Simulation summary

a free-standing (101) film of 8 cation layers cut from polar orthorhombic (Pca21) Hf0.5Zr0.5O2, polar axis c, Hf and Zr in alternate planes, bare | one-shot HSE06 on r2SCAN+rVV10 orbitals and geometries (remark: not checked against measurements; the k-mesh can miss a band edge) | electron affinity (from the bulk band edge, polarization's positive face): 0.62 eV | electron affinity (from the bulk band edge, polarization's negative face): 2.75 eV